Simulation summary

formula	functional	energy of formation [eV per atom]	measured
millerite (nickel monosulfide)	r2SCAN	-0.45	formation enthalpy -82 kJ/mol (millerite, 298.15 K)